When GaNiNb (F4̄3m) (calculated at 600 K) is calculated with r2SCAN, the cubic forces at classical thermal displacements percent of harmonic is 17, the four phonon percent of heat carrying phonons scattering is 11 and the tunnelling percent of conductivity is 1. When magnesium phosphide (Mg₃P₂) (P4₂/nmc) (calculated at 300 K) is calculated with r2SCAN, the cubic forces at classical thermal displacements percent of harmonic is 19, the four phonon percent of heat carrying phonons scattering is 5 and the tunnelling percent of conductivity is 10. We ran r2SCAN on terbium disulfide (TbS₂) (P2₁/c) (calculated at 600 K) and found that its cubic forces at classical thermal displacements percent of harmonic is 22, its four phonon percent of heat carrying phonons scattering is 10 and its tunnelling percent of conductivity is 15. When SnZnAsP (I2₁2₁2₁) (calculated at 600 K) is calculated with r2SCAN, the cubic forces at classical thermal displacements percent of harmonic is 24, the four phonon percent of heat carrying phonons scattering is 20 and the tunnelling percent of conductivity is 1. When Pr₂SiO₄CN₂ (P1̄) (calculated at 300 K) is calculated with r2SCAN, the cubic forces at classical thermal displacements percent of harmonic is 15, the four phonon percent of heat carrying phonons scattering is 26 and the tunnelling percent of conductivity is 17. We ran r2SCAN on InAg₂YO₄ (P3̄m1) (calculated at 300 K) and found that its cubic forces at classical thermal displacements percent of harmonic is 20, its four phonon percent of heat carrying phonons scattering is 18 and its tunnelling percent of conductivity is 1. We ran r2SCAN on kotoite-type cadmium orthoborate (calculated at 600 K) and found that its cubic forces at classical thermal displacements percent of harmonic is 21, its four phonon percent of heat carrying phonons scattering is 15 and its tunnelling percent of conductivity is 24. We ran r2SCAN on Sr4RhNbO8 (Cmmm) (at 300 K) and found that its cubic forces at classical thermal displacements percent of harmonic is 14, its four phonon percent of heat carrying phonons scattering is 20 and its tunnelling percent of conductivity is 14. We ran r2SCAN on Cu₂SiSeS₂ (Imm2) (calculated at 600 K) and found that its cubic forces at classical thermal displacements percent of harmonic is 29, its four phonon percent of heat carrying phonons scattering is 26 and its tunnelling percent of conductivity is 7. When Al₄GaP₅ (Imm2) (calculated at 600 K) is calculated with r2SCAN, the cubic forces at classical thermal displacements percent of harmonic is 22, the four phonon percent of heat carrying phonons scattering is 11 and the tunnelling percent of conductivity is 2. We ran r2SCAN+U on FeNi₂AsO₆ (R3) (calculated at 300 K) and found that its cubic forces at classical thermal displacements percent of harmonic is 13, its four phonon percent of heat carrying phonons scattering is 4 and its tunnelling percent of conductivity is 2. When MoIn₂O₆ (P4₂/mnm) (calculated at 600 K) is calculated with r2SCAN, the cubic forces at classical thermal displacements percent of harmonic is 22, the four phonon percent of heat carrying phonons scattering is 14 and the tunnelling percent of conductivity is 22. We ran r2SCAN+rVV10 on In₅As₃Se₃ (Pmm2) (calculated at 600 K) and found that its cubic forces at classical thermal displacements percent of harmonic is 27, its four phonon percent of heat carrying phonons scattering is 42 and its tunnelling percent of conductivity is 11. We ran r2SCAN on beta-PbO2 (P42/mnm) (at 300 K) and found that its cubic forces at classical thermal displacements percent of harmonic is 17, its four phonon percent of heat carrying phonons scattering is 12 and its tunnelling percent of conductivity is 2. We ran r2SCAN+rVV10 on ZnCdTe₂ (P4̄m2) (calculated at 300 K) and found that its cubic forces at classical thermal displacements percent of harmonic is 22, its four phonon percent of heat carrying phonons scattering is 24 and its tunnelling percent of conductivity is 1. We ran r2SCAN on AlLiGe (F4̄3m) (calculated at 300 K) and found that its cubic forces at classical thermal displacements percent of harmonic is 19, its four phonon percent of heat carrying phonons scattering is 4 and its tunnelling percent of conductivity is 1. We ran r2SCAN+rVV10 on α-tin monosulfide (calculated at 600 K) and found that its cubic forces at classical thermal displacements percent of harmonic is 30, its four phonon percent of heat carrying phonons scattering is 18 and its tunnelling percent of conductivity is 13. We ran r2SCAN on bismuth titanate (Bi₄Ti₃O₁₂) (Cc) (calculated at 300 K) and found that its cubic forces at classical thermal displacements percent of harmonic is 14, its four phonon percent of heat carrying phonons scattering is 20 and its tunnelling percent of conductivity is 73. When La3FeInS7 (P63) (at 300 K) is calculated with r2SCAN, the cubic forces at classical thermal displacements percent of harmonic is 19, the four phonon percent of heat carrying phonons scattering is 8 and the tunnelling percent of conductivity is 32. We ran r2SCAN+U on MnCuTeO₆ (P4₂nm) (calculated at 300 K) and found that its cubic forces at classical thermal displacements percent of harmonic is 15, its four phonon percent of heat carrying phonons scattering is 4 and its tunnelling percent of conductivity is 3. When Sc₂SrS₄ (Pnma) (calculated at 300 K) is calculated with r2SCAN, the cubic forces at classical thermal displacements percent of harmonic is 17, the four phonon percent of heat carrying phonons scattering is 5 and the tunnelling percent of conductivity is 9. When Sr5Mn5O13 (P4/m) (at 600 K) is calculated with r2SCAN+U, the cubic forces at classical thermal displacements percent of harmonic is 22, the four phonon percent of heat carrying phonons scattering is 12 and the tunnelling percent of conductivity is 32. When VBaTeO₆ (P3̄1c) (calculated at 300 K) is calculated with r2SCAN, the cubic forces at classical thermal displacements percent of harmonic is 14, the four phonon percent of heat carrying phonons scattering is 5 and the tunnelling percent of conductivity is 9. We ran r2SCAN+rVV10 on AgMn2InSe4 (I-42m) (at 300 K) and found that its cubic forces at classical thermal displacements percent of harmonic is 24, its four phonon percent of heat carrying phonons scattering is 30 and its tunnelling percent of conductivity is 8.